According to DFT (r2SCAN), Al_Ni at the Σ11 (113)[1-10] symmetric tilt grain boundary in CaF2-type NiSi2 (substituting for Ni 1.9 Å from the boundary plane, one solute atom per 0.72 nm²) (remark: not checked against measurements) has a solute binding energy relative to a substitutional site in bulk NiSi2, negative if bound of -0.46 eV.